Relaxed structures from a DFT study of these cases:
- P on Si's site with added H near the interface of HfO2/SiO2 on Si0.75Ge0.25(001) strained to Si
- P on Si's site near the interface of HfO2/SiO2 on Si0.75Ge0.25(001) strained to Si

They can include metastable forms and reference structures, such as a clean host or a free molecule. Learned potentials proposed many of the starting structures, and made any amorphous part.

A periodic cell (Ge22H5Hf33O130PSi99, charge +2), relaxed in r2SCAN:
290
Lattice="10.8885 0 0 0 10.8885 0 1.0626 -0.3853 38.1647" pbc="T T T"
O 2.85 2.773 0.121
Si 4.063 3.863 0.201
O 8.314 8.144 0.165
Si 9.486 9.271 0.178
Si 1.599 1.754 0.31
Si 2.002 7.059 0.267
Si 4.071 9.402 0.259
Si 7.216 6.975 0.38
Si 7.515 1.805 0.459
Si 9.154 3.579 0.466
Ge 2.832 0.066 1.532
Si 0.249 8.137 1.486
Si 8.531 0.057 1.613
Si 5.69 2.772 1.594
Si 3.091 5.516 1.611
Ge 5.589 8.176 1.599
Ge 8.315 5.389 1.725
Ge 0.07 2.755 1.75
Si 4.302 1.377 2.929
Ge 7.025 9.61 2.927
Ge 1.574 4.219 2.956
Si 9.815 6.794 2.955
Si 1.522 9.527 2.951
Si 6.925 4.09 3.115
Si 4.339 6.816 3.089
Si 9.773 1.295 3.157
Si 5.617 0.012 4.343
Ge 2.928 2.748 4.339
Si 2.917 8.207 4.348
Ge 8.396 8.173 4.332
Si 8.352 2.713 4.404
Si 0.239 5.511 4.406
Si 0.263 -0.043 4.453
Si 5.659 5.48 4.483
Si 6.991 1.331 5.704
Si 9.779 4.087 5.727
Si 1.575 6.879 5.746
Si 1.595 1.371 5.784
Si 4.276 4.122 5.761
Si 7.03 6.825 5.81
Si 4.276 9.542 5.765
Si 9.743 9.521 5.757
Ge 8.355 -0.007 7.122
Ge 5.568 2.643 7.072
Si 0.221 2.732 7.142
Si 8.491 5.513 7.097
Si 2.967 0.053 7.154
Ge 2.889 5.467 7.153
Si 5.66 8.199 7.179
Ge 11.06 8.152 7.16
Ge 7.258 3.856 8.252
Si 9.755 1.351 8.517
P 4.26 6.879 8.547
Ge 1.554 9.587 8.517
Si 4.282 1.367 8.6
Si 1.529 4.108 8.569
Si 9.73 6.81 8.611
Si 7.004 9.547 8.58
H 6.247 4.911 9.094
Si 5.686 0.041 9.943
Si 11.039 0.001 9.925
Si 2.929 2.792 9.904
Si 8.367 8.206 9.945
Ge 8.4 2.66 9.996
Si 11.083 5.452 9.961
Ge 2.917 8.233 9.986
Si 5.423 5.697 10.143
Si 1.532 1.41 11.151
Si 9.69 4.137 11.309
Si 1.543 6.8 11.343
Si 4.382 9.584 11.313
Si 6.979 1.346 11.419
Si 4.227 4.109 11.409
Si 6.994 6.92 11.351
Si 9.687 9.561 11.372
Ge 2.928 0.11 12.521
Ge 11.035 2.671 12.573
Ge 8.295 5.468 12.72
Si 11.083 8.193 12.694
Si 8.322 -0.013 12.826
Si 5.651 2.75 12.781
Si 2.935 5.554 12.761
Ge 5.665 8.24 12.816
Ge 1.526 4.081 13.927
Si 1.628 9.6 13.896
Si 4.26 1.341 14.082
Si 9.752 1.327 14.092
Si 9.716 6.862 14.083
Si 6.954 4.106 14.201
Si 4.219 6.93 14.222
Ge 7.028 9.562 14.412
Si 0.523 0.172 15.329
Si 2.621 2.511 15.262
Si 10.881 5.229 15.267
Si 8.685 2.962 15.358
Si 3.238 8.787 15.388
Si 5.032 10.45 15.438
Si 5.812 5.766 15.489
O 1.554 1.371 15.736
Si 8.245 7.843 15.659
O 9.778 4.115 15.798
O 7.049 6.76 15.864
H 0.77 5.86 16.35
O 3.055 3.31 16.59
O 8.154 2.172 16.672
O 11.166 10.232 16.714
H 5.261 0.023 16.835
O 2.447 8.649 16.832
O 5.085 5.434 16.893
O 8.897 8.068 17.132
Si 1.252 9.36 17.715
O 6.458 3.561 17.993
Si 2.575 3.378 18.149
O 10.018 5.896 18.148
Si 7.831 2.714 18.182
O 1.049 3.973 18.216
Si 5.303 4.653 18.3
Si 9.773 7.479 18.394
O 11.205 8.234 18.385
O 9.21 3.461 18.634
O 2.669 1.892 18.737
O 3.813 4.219 18.8
Si 10.486 4.48 18.827
O 1.949 10.271 18.838
O 7.395 1.511 19.132
O 5.957 5.567 19.452
Si 2.058 0.759 19.708
O 8.98 7.724 19.797
O 11.445 1.279 20.052
O 6.652 10.064 20.135
Si 7.513 0.539 20.419
O 10.719 4.729 20.384
O 9.116 0.269 20.556
O 2.929 0.562 21.037
Si 6.392 5.186 20.978
Si 10.369 1.031 21.215
O 7.834 4.517 21.217
Si 9.188 7.989 21.398
Hf 5.989 8.802 21.49
O 5.282 4.152 21.587
O 6.394 6.662 21.665
O 10.375 8.945 21.71
O 7.074 1.197 21.813
O 3.247 5.744 21.814
Hf 9.707 4.457 22.01
O 4.139 8.217 22.015
O 10.015 2.415 22.052
O 9.312 6.576 22.239
O 7.857 8.581 22.223
O 2.857 3.126 22.319
Si 3.887 4.355 22.35
O 1.543 7.684 22.299
O 11.008 0.267 22.492
Si 3.008 7.174 22.52
O 5.369 10.281 22.74
Hf 3.153 1.023 22.961
O 11.292 4.808 23.299
Hf 0.686 9.22 23.275
O 2.572 9.943 23.442
Hf 7.578 6.641 23.505
Hf 6.574 0.84 23.708
O 4.903 1.956 23.751
O 1.581 1.8 23.88
O 3.835 4.593 24.004
O 6.468 5.006 23.969
Hf 10.427 1.525 24.122
O 8.857 4.855 24.101
O 8.402 1.974 24.163
O 3.343 7.201 24.195
O 5.872 7.616 24.189
Hf 1.842 3.816 24.328
Hf 4.425 9.188 24.291
O 11.459 7.814 24.81
Hf 10.428 6.02 24.895
O 8.734 7.445 24.949
O 10.633 10.586 24.889
Hf 5.033 5.916 25.136
O 6.213 10.136 25.051
O 3.708 0.326 25.206
Hf 7.496 3.598 25.168
O 10.995 3.065 25.41
O 1.378 5.467 25.622
O 6.578 1.66 25.71
Hf 4.539 2.192 25.886
O 2.711 2.997 26.051
O 5.582 4.003 26.079
Hf 2.15 7.305 26.163
O 3.71 8.761 26.188
O 6.698 6.257 26.471
O 3.756 6.013 26.661
O 8.597 9.755 26.679
O 9.786 5.977 26.767
Hf 6.812 -0.265 26.918
Hf 8.293 7.574 26.944
Hf 10.515 10.406 26.942
O 1.448 0.763 27.005
O 1.272 9.104 27.021
O 7.991 3.741 27.06
Hf 3.011 10.462 27.059
O 9.918 1.44 27.18
Hf 0.931 2.703 27.307
O 4.684 0.871 27.508
O 6.496 8.79 27.712
Hf 6.503 4.9 28.042
O 1.932 6.883 28.224
O 9.967 7.926 28.179
O 7.262 1.112 28.349
O 10.384 3.895 28.36
Hf 8.869 2.477 28.527
O 2.237 3.771 28.473
O 4.899 3.641 28.596
Hf 3.369 5.456 28.64
O 8.016 6.154 28.703
Hf 9.948 5.837 28.902
O 5.216 6.365 29.001
O 2.762 9.699 29.016
O 10.613 10.317 29.028
Hf 0.828 8.495 29.126
Hf 5.592 1.861 29.35
O 0.919 1.848 29.506
Hf 5.767 8.303 29.541
O 7.29 3.45 29.556
O 5.4 10.451 29.804
O 3.728 1.483 30.058
Hf 2.355 2.946 30.349
O 11.059 6.922 30.275
O 9.267 1.86 30.429
O 2.902 5.096 30.534
O 7.382 8.184 30.525
Hf 10.893 0.472 30.734
Hf 3.599 10.335 30.664
O 9.529 4.643 30.896
O 4.399 8.442 31.044
O 0.921 9.344 31.039
O 5.852 2.476 31.393
Hf 7.923 3.219 31.538
O 1.945 0.837 31.76
O 1.054 3.67 31.806
Si 10.574 4.483 32.106
Si 7.706 8.39 32.092
O 3.5 3.362 32.225
O 7.073 4.905 32.231
Hf 11.156 7.846 32.275
O 9.879 0.072 32.433
O 2.386 7.193 32.417
O 9.165 7.831 32.377
O 7.451 9.937 32.467
Hf 2.508 5.165 32.596
Si 4.829 2.58 32.66
O 7.807 1.695 32.804
O 11.227 5.793 32.779
O 6.494 7.573 32.91
O 3.217 9.819 32.858
Si 8.405 0.228 33.068
Si 2.749 0.455 33.14
O 4.259 1.107 33.065
O 4.719 5.921 33.096
Hf 4.053 7.932 33.097
O 9.762 3.562 33.214
Si 6.368 5.92 33.232
O 5.439 3.304 33.997
O 11.21 8.693 34.086
O 1.927 0.761 34.467
O 2.426 5.162 34.575
O 8.266 0.038 34.7
O 7.181 5.821 34.655
Si 9.978 3.413 34.861
O 3.418 7.584 34.977
O 11.503 2.868 35.229
O 8.796 2.487 35.436
O 9.64 4.889 35.423
O 9.263 7.448 35.416
O 3.488 2.526 35.51
Si 5.114 2.777 35.51
Si 10.767 8.11 35.503
Si 1.954 1.948 35.569
Si 8.491 6.036 35.591
Si 2.439 6.421 35.575
Si 7.805 1.22 35.69
O 6.193 1.55 35.674
O 11.828 6.959 35.913
O 5.451 3.772 36.777
O 10.815 9.196 36.763
O 1.855 1.26 37.048
O 2.858 5.844 37.06
O 7.882 5.957 37.11
O 8.116 0.75 37.21
H 5.791 9.595 37.227
H 10.741 3.66 37.337
O 4.003 7.931 37.979

A periodic cell (Ge22H5Hf33O130PSi99, charge +1, net moment 1 μB), relaxed in r2SCAN:
290
Lattice="10.8885 0 0 0 10.8885 0 1.0626 -0.3853 38.1647" pbc="T T T"
O 2.826 2.803 0.094
O 8.287 8.168 0.137
Si 4.035 3.898 0.202
Si 9.459 9.297 0.18
Si 1.579 1.781 0.314
Si 1.977 7.086 0.279
Si 4.048 9.425 0.265
Si 7.183 7.007 0.379
Si 7.492 1.829 0.469
Si 9.133 3.599 0.47
Ge 2.812 0.096 1.53
Si 0.219 8.165 1.485
Si 8.507 0.081 1.621
Si 5.667 2.814 1.584
Si 3.055 5.538 1.623
Ge 5.568 8.211 1.609
Ge 8.278 5.414 1.711
Ge 0.05 2.778 1.756
Si 4.278 1.43 2.913
Si 9.768 6.821 2.938
Si 1.498 9.556 2.945
Ge 6.999 9.648 2.945
Ge 1.537 4.246 2.978
Si 6.907 4.113 3.122
Si 4.319 6.838 3.089
Si 9.752 1.319 3.167
Si 5.604 0.102 4.332
Ge 2.913 2.779 4.348
Si 2.892 8.234 4.335
Ge 8.37 8.193 4.338
Si 8.334 2.737 4.424
Si 0.154 5.529 4.398
Si 0.245 -0.02 4.459
Si 5.639 5.503 4.489
Si 6.96 1.395 5.749
Si 1.501 6.903 5.691
Si 4.255 9.624 5.703
Si 1.575 1.401 5.788
Si 4.271 4.135 5.776
Si 9.717 4.122 5.778
Si 7.018 6.84 5.821
Si 9.719 9.545 5.76
Ge 8.337 0.016 7.13
Si 2.954 0.079 7.15
Ge 2.81 5.492 7.069
Si 5.636 8.294 7.082
Ge 5.6 2.737 7.155
Si 0.207 2.758 7.155
Si 8.395 5.492 7.18
Ge 11.038 8.168 7.159
P 4.056 7.111 8.238
Si 9.747 1.366 8.531
Ge 7.047 4.077 8.55
Ge 1.529 9.615 8.507
Si 4.292 1.375 8.588
Si 1.553 4.115 8.578
Si 9.724 6.804 8.602
Si 7 9.536 8.579
H 4.913 6.159 9.205
Si 5.7 0.041 9.938
Si 11.028 0.007 9.925
Si 2.965 2.784 9.92
Ge 2.906 8.251 9.941
Ge 8.392 2.671 9.975
Si 11.087 5.442 9.958
Si 8.362 8.169 9.953
Si 5.856 5.226 10.211
Si 1.57 1.377 11.148
Si 9.724 4.093 11.313
Si 1.594 6.764 11.316
Si 4.419 9.54 11.283
Si 7.022 1.321 11.421
Si 7.062 6.814 11.373
Si 9.707 9.522 11.365
Si 4.323 4.012 11.458
Ge 2.981 0.069 12.515
Ge 11.08 2.633 12.57
Si 3.004 5.506 12.722
Si 11.132 8.156 12.682
Si 8.351 -0.054 12.819
Si 5.689 2.657 12.843
Ge 8.397 5.445 12.769
Ge 5.696 8.163 12.775
Ge 1.587 4.046 13.904
Si 1.666 9.57 13.889
Si 4.304 1.261 14.128
Si 9.781 1.294 14.083
Si 9.81 6.83 14.126
Si 7.008 4.069 14.205
Si 4.25 6.883 14.208
Ge 7.049 9.497 14.377
Si 0.552 0.144 15.315
Si 2.656 2.469 15.256
Si 10.968 5.181 15.283
Si 8.739 2.938 15.361
Si 3.261 8.728 15.384
Si 5.856 5.731 15.473
Si 5.066 10.358 15.454
Si 8.282 7.81 15.648
O 1.568 1.351 15.747
O 9.853 4.071 15.816
O 7.094 6.718 15.873
H 0.864 5.767 16.386
O 3.07 3.281 16.591
O 8.206 2.154 16.686
O 11.193 10.204 16.708
O 2.464 8.603 16.837
H 5.308 -0.096 16.859
O 5.116 5.411 16.884
O 8.907 8.056 17.141
Si 1.275 9.332 17.703
O 6.491 3.545 18.006
Si 2.601 3.355 18.144
Si 7.865 2.699 18.18
O 1.076 3.951 18.248
O 10.041 5.882 18.154
Si 5.327 4.635 18.286
Si 9.789 7.467 18.387
O 11.22 8.223 18.4
O 2.692 1.873 18.749
O 9.233 3.447 18.665
O 3.841 4.194 18.797
Si 10.511 4.469 18.83
O 1.969 10.246 18.835
O 7.422 1.498 19.137
O 5.966 5.552 19.451
Si 2.069 0.733 19.698
O 8.997 7.706 19.802
O 0.566 1.253 20.047
O 6.66 10.056 20.141
Si 7.524 0.53 20.42
O 10.732 4.731 20.393
O 9.124 0.25 20.579
O 2.929 0.544 21.042
Si 6.391 5.174 20.975
Si 10.383 1.018 21.213
O 7.833 4.512 21.237
Si 9.194 7.976 21.397
Hf 5.993 8.79 21.484
O 5.282 4.143 21.592
O 6.386 6.65 21.668
O 10.369 8.94 21.73
O 7.076 1.192 21.813
O 3.247 5.739 21.82
Hf 9.713 4.449 22.003
O 4.141 8.213 22.027
O 10.027 2.404 22.052
O 9.32 6.567 22.249
O 7.856 8.563 22.22
O 2.852 3.121 22.321
O 1.543 7.679 22.306
Si 3.885 4.348 22.351
O 11.029 0.264 22.495
Si 3.008 7.168 22.525
O 5.379 10.268 22.739
Hf 3.147 1.017 22.957
O 11.289 4.802 23.306
Hf 0.688 9.217 23.281
O 2.576 9.937 23.449
Hf 7.577 6.628 23.5
Hf 6.574 0.835 23.703
O 4.901 1.948 23.745
O 1.583 1.798 23.889
O 3.834 4.584 24.007
O 6.465 4.998 23.975
Hf 10.428 1.523 24.119
O 8.855 4.85 24.109
O 8.403 1.971 24.163
O 3.342 7.193 24.2
O 5.872 7.607 24.192
Hf 1.84 3.813 24.333
Hf 4.429 9.181 24.289
O 11.457 7.813 24.816
Hf 10.424 6.019 24.895
O 8.726 7.442 24.948
O 10.628 10.585 24.891
Hf 5.031 5.911 25.139
O 6.21 10.134 25.054
O 3.706 0.327 25.209
Hf 7.496 3.594 25.169
O 10.992 3.06 25.414
O 1.374 5.465 25.627
O 6.576 1.658 25.708
Hf 4.536 2.19 25.88
O 2.709 2.997 26.057
O 5.58 4 26.085
Hf 2.148 7.304 26.167
O 3.706 8.76 26.188
O 6.691 6.261 26.476
O 3.753 6.012 26.664
O 8.592 9.757 26.68
O 9.782 5.981 26.767
Hf 6.808 -0.259 26.919
Hf 8.288 7.576 26.942
Hf 10.51 10.407 26.945
O 1.443 0.764 27.005
O 1.27 9.107 27.023
O 7.987 3.746 27.062
Hf 3.008 10.463 27.057
O 9.912 1.441 27.186
Hf 0.927 2.703 27.312
O 4.679 0.877 27.508
O 6.485 8.799 27.713
Hf 6.499 4.905 28.045
O 1.932 6.889 28.226
O 9.964 7.933 28.175
O 7.255 1.119 28.351
O 10.379 3.9 28.359
Hf 8.865 2.482 28.53
O 2.23 3.777 28.476
O 4.892 3.655 28.605
Hf 3.368 5.458 28.646
O 8.013 6.161 28.703
Hf 9.945 5.842 28.904
O 5.213 6.374 29.004
O 2.758 9.707 29.017
O 10.607 10.322 29.03
Hf 0.824 8.501 29.129
Hf 5.584 1.868 29.354
O 0.91 1.854 29.504
Hf 5.754 8.314 29.542
O 7.285 3.457 29.555
O 5.393 10.468 29.81
O 3.717 1.495 30.054
O 11.055 6.929 30.272
O 9.262 1.87 30.43
Hf 2.342 2.956 30.354
O 2.89 5.103 30.536
O 7.372 8.198 30.52
Hf 10.884 0.479 30.737
Hf 3.59 10.349 30.668
O 9.522 4.657 30.889
O 4.387 8.456 31.043
O 0.912 9.353 31.039
O 5.839 2.491 31.39
Hf 7.914 3.233 31.541
O 1.934 0.85 31.757
O 1.04 3.679 31.808
Si 10.561 4.497 32.105
Si 7.695 8.399 32.088
O 3.486 3.371 32.225
O 7.056 4.92 32.217
Hf 11.147 7.859 32.283
O 9.867 0.083 32.433
O 2.375 7.204 32.415
O 9.155 7.838 32.364
O 7.444 9.946 32.465
Hf 2.497 5.176 32.605
Si 4.818 2.592 32.661
O 7.793 1.703 32.791
O 11.217 5.805 32.777
O 6.481 7.584 32.902
O 3.201 9.831 32.855
Si 8.392 0.239 33.071
Si 2.737 0.469 33.141
O 4.249 1.114 33.052
O 4.705 5.934 33.09
Hf 4.04 7.945 33.103
O 9.738 3.582 33.208
Si 6.355 5.93 33.227
O 5.427 3.319 33.993
O 11.19 8.716 34.08
O 1.911 0.778 34.461
O 2.417 5.183 34.576
O 7.168 5.831 34.643
O 8.244 0.057 34.699
Si 9.959 3.433 34.862
O 3.403 7.601 34.972
O 11.486 2.886 35.21
O 8.773 2.504 35.42
O 9.619 4.909 35.418
O 9.245 7.467 35.395
O 3.47 2.546 35.486
Si 5.096 2.801 35.514
Si 10.745 8.134 35.504
Si 1.937 1.967 35.569
Si 8.471 6.058 35.592
Si 2.422 6.441 35.584
Si 7.786 1.237 35.697
O 6.174 1.571 35.671
O 11.807 6.977 35.892
O 5.426 3.805 36.767
O 10.794 9.217 36.756
O 1.837 1.285 37.042
O 2.834 5.871 37.063
O 7.849 5.992 37.099
O 8.104 0.771 37.209
H 5.764 9.611 37.224
H 10.714 3.661 37.33
O 3.983 7.95 37.975

A periodic cell (Ge22H5Hf33O130PSi99), relaxed in r2SCAN:
290
Lattice="10.8885 0 0 0 10.8885 0 1.0626 -0.3853 38.1647" pbc="T T T"
O 2.839 2.768 0.082
O 8.308 8.137 0.12
Si 4.046 3.864 0.226
Si 9.473 9.272 0.21
Si 1.59 1.752 0.332
Si 1.981 7.06 0.298
Si 4.058 9.395 0.279
Si 7.206 6.982 0.407
Si 7.5 1.794 0.489
Si 9.138 3.57 0.486
Ge 2.818 0.059 1.549
Si 0.228 8.132 1.515
Si 8.499 0.043 1.648
Si 5.674 2.768 1.606
Si 3.058 5.508 1.632
Ge 5.592 8.202 1.621
Ge 8.322 5.398 1.736
Ge 0.059 2.752 1.768
Si 4.288 1.376 2.946
Ge 1.554 4.21 2.992
Si 9.779 6.819 3.005
Si 1.503 9.526 2.973
Ge 7.04 9.581 3.003
Si 6.922 4.09 3.113
Si 4.326 6.822 3.081
Si 9.757 1.289 3.177
Si 5.623 0.04 4.366
Ge 2.905 2.725 4.365
Si 8.345 2.72 4.427
Si 5.611 5.449 4.449
Si 0.212 5.514 4.429
Si 2.913 8.213 4.363
Ge 8.267 8.034 4.452
Si 0.222 10.819 4.48
Si 9.684 9.473 5.741
Si 1.556 1.354 5.8
Si 6.975 1.369 5.751
Si 4.26 4.096 5.761
Si 9.76 4.094 5.77
Si 1.564 6.882 5.757
Si 4.256 9.588 5.771
Si 6.807 6.609 6.067
Ge 8.355 -0.005 7.12
Ge 5.616 2.724 7.136
Ge 2.901 5.479 7.144
H 5.88 5.749 7.124
Si 2.95 0.07 7.166
Si 0.211 2.735 7.154
Si 8.476 5.436 7.201
Ge 11.05 8.165 7.161
Si 5.607 8.264 7.199
Si 9.729 1.367 8.527
Ge 7.008 4.12 8.533
P 4.319 6.829 8.531
Ge 1.567 9.57 8.526
Si 4.295 1.385 8.584
Si 1.54 4.114 8.565
Si 9.742 6.804 8.609
Si 6.999 9.564 8.587
Si 11.038 0.002 9.909
Si 2.947 2.798 9.904
Si 5.63 5.491 9.915
Si 8.361 8.191 9.94
Si 5.687 0.053 9.95
Ge 8.344 2.683 9.963
Si 11.089 5.448 9.967
Ge 2.953 8.173 9.955
Si 1.545 1.401 11.133
Si 4.296 4.139 11.348
Si 9.691 4.101 11.289
Si 1.561 6.793 11.339
Si 6.97 6.852 11.282
Si 4.382 9.561 11.286
Si 7.002 1.344 11.422
Si 9.692 9.55 11.354
Ge 2.941 0.095 12.499
Ge 11.055 2.662 12.557
Si 2.976 5.538 12.723
Ge 8.31 5.465 12.681
Si 11.093 8.185 12.678
Si 8.335 -0.027 12.813
Si 5.656 2.748 12.756
Ge 5.681 8.201 12.763
Ge 1.56 4.073 13.9
Si 1.636 9.595 13.884
Si 4.275 1.333 14.058
Si 9.766 1.32 14.076
Si 9.725 6.846 14.061
Si 6.971 4.104 14.17
Si 4.237 6.918 14.199
Ge 7.035 9.527 14.368
Si 2.639 2.499 15.238
Si 10.902 5.216 15.229
Si 0.54 0.176 15.312
Si 8.702 2.967 15.328
Si 3.255 8.777 15.361
Si 5.049 10.431 15.399
Si 5.836 5.76 15.461
Si 8.253 7.829 15.632
O 1.569 1.371 15.751
O 9.804 4.105 15.801
O 7.067 6.744 15.899
H 0.772 5.845 16.332
O 3.079 3.289 16.586
O 8.168 2.19 16.664
O 11.183 10.242 16.717
H 5.279 -0.011 16.804
O 2.473 8.653 16.831
O 5.11 5.411 16.879
O 8.91 8.066 17.123
Si 1.273 9.361 17.69
O 6.475 3.552 18.049
Si 2.597 3.372 18.129
Si 7.857 2.712 18.166
O 1.071 3.968 18.228
O 10.036 5.9 18.168
Si 5.313 4.652 18.283
Si 9.79 7.489 18.368
O 11.223 8.241 18.386
O 9.229 3.457 18.653
O 2.685 1.896 18.755
O 3.827 4.215 18.8
Si 10.507 4.478 18.813
O 1.958 10.261 18.846
O 7.445 1.497 19.125
O 5.949 5.576 19.453
Si 2.064 0.752 19.695
O 9.004 7.734 19.794
O 0.562 1.273 20.055
O 6.662 10.068 20.144
Si 7.527 0.544 20.416
O 10.733 4.719 20.384
O 9.123 0.255 20.601
O 2.925 0.562 21.043
Si 6.389 5.185 20.967
Si 10.385 1.028 21.221
O 7.834 4.525 21.232
Si 9.197 7.986 21.39
Hf 5.998 8.796 21.477
O 5.286 4.152 21.595
O 6.387 6.656 21.671
O 10.37 8.947 21.745
O 7.07 1.21 21.806
O 3.252 5.749 21.823
Hf 9.718 4.458 21.993
O 4.147 8.222 22.037
O 10.027 2.412 22.065
O 9.322 6.574 22.239
O 7.859 8.569 22.217
O 2.855 3.132 22.327
O 1.549 7.688 22.312
Si 3.89 4.357 22.352
O 11.038 0.273 22.501
Si 3.013 7.177 22.53
O 5.389 10.272 22.739
Hf 3.149 1.025 22.954
O 11.293 4.807 23.306
Hf 0.693 9.225 23.287
Hf 7.583 6.632 23.496
O 2.583 9.945 23.452
Hf 6.578 0.843 23.698
O 4.903 1.952 23.747
O 1.589 1.805 23.894
O 3.84 4.593 24.009
O 6.471 5.002 23.977
Hf 10.433 1.53 24.124
O 8.86 4.856 24.11
O 8.407 1.973 24.167
O 3.348 7.2 24.205
O 5.88 7.61 24.199
Hf 1.846 3.82 24.334
Hf 4.437 9.187 24.29
O 11.462 7.819 24.821
Hf 10.43 6.023 24.896
O 8.732 7.445 24.949
O 10.635 10.591 24.896
Hf 5.039 5.916 25.143
O 6.219 10.14 25.053
O 3.715 0.328 25.216
Hf 7.502 3.599 25.172
O 10.999 3.066 25.419
O 1.381 5.471 25.627
O 6.581 1.663 25.707
Hf 4.542 2.19 25.885
O 2.716 3.001 26.058
O 5.587 4.003 26.086
Hf 2.156 7.308 26.171
O 3.715 8.764 26.191
O 6.7 6.262 26.48
O 3.76 6.014 26.666
O 8.601 9.759 26.683
O 9.79 5.985 26.77
Hf 6.816 -0.256 26.919
Hf 8.297 7.577 26.945
O 1.454 0.765 27.007
O 1.28 9.109 27.029
Hf 10.52 10.409 26.951
O 7.996 3.747 27.063
Hf 3.018 10.463 27.066
O 9.922 1.442 27.19
Hf 0.938 2.704 27.318
O 4.691 0.876 27.511
O 6.493 8.804 27.716
Hf 6.509 4.905 28.05
O 1.944 6.893 28.23
O 9.972 7.935 28.18
O 7.265 1.122 28.351
O 10.389 3.903 28.36
Hf 8.876 2.484 28.537
O 2.241 3.778 28.477
O 4.904 3.654 28.606
Hf 3.377 5.459 28.651
O 8.021 6.162 28.706
Hf 9.953 5.843 28.913
O 5.223 6.375 29.005
O 2.768 9.711 29.027
O 10.618 10.323 29.033
Hf 0.832 8.5 29.139
Hf 5.597 1.869 29.364
O 0.922 1.856 29.503
Hf 5.762 8.315 29.547
O 7.298 3.459 29.56
O 5.409 10.473 29.818
O 3.727 1.496 30.052
O 11.067 6.925 30.273
O 9.276 1.871 30.43
Hf 2.354 2.957 30.359
O 2.904 5.099 30.537
O 7.378 8.188 30.525
Hf 10.897 0.479 30.744
Hf 3.606 10.351 30.679
O 9.534 4.657 30.892
O 4.399 8.457 31.045
O 0.914 9.35 31.046
O 5.846 2.497 31.394
Hf 7.925 3.233 31.553
O 1.944 0.846 31.757
O 1.049 3.678 31.807
Si 10.57 4.493 32.111
Si 7.705 8.391 32.094
O 3.496 3.367 32.229
O 7.069 4.918 32.227
Hf 11.159 7.859 32.304
O 9.876 0.081 32.432
O 2.387 7.201 32.417
O 9.166 7.83 32.359
O 7.457 9.94 32.461
Hf 2.507 5.172 32.616
Si 4.827 2.59 32.671
O 7.799 1.692 32.781
O 11.228 5.802 32.78
O 6.494 7.579 32.911
O 3.207 9.825 32.855
O 4.258 1.103 33.037
Si 8.401 0.233 33.074
Si 2.744 0.464 33.146
O 4.717 5.931 33.094
Hf 4.048 7.939 33.119
O 9.746 3.574 33.207
Si 6.367 5.926 33.244
O 5.435 3.308 34.003
O 11.185 8.714 34.092
O 1.919 0.768 34.463
O 2.432 5.176 34.576
O 8.254 0.048 34.697
O 7.176 5.825 34.658
Si 9.969 3.421 34.871
O 3.407 7.59 34.972
O 11.498 2.872 35.203
O 8.778 2.49 35.407
O 9.629 4.9 35.411
O 9.248 7.457 35.396
O 3.48 2.53 35.477
Si 5.107 2.784 35.531
Si 10.747 8.127 35.524
Si 1.947 1.951 35.584
Si 8.48 6.046 35.615
Si 2.428 6.429 35.598
Si 7.797 1.222 35.709
O 6.185 1.55 35.662
O 11.808 6.959 35.872
O 5.44 3.778 36.782
O 10.813 9.198 36.775
O 1.85 1.263 37.046
O 2.832 5.856 37.067
O 7.869 5.965 37.117
O 8.122 0.753 37.21
H 5.753 9.59 37.23
H 10.707 3.607 37.332
O 4.004 7.909 37.978
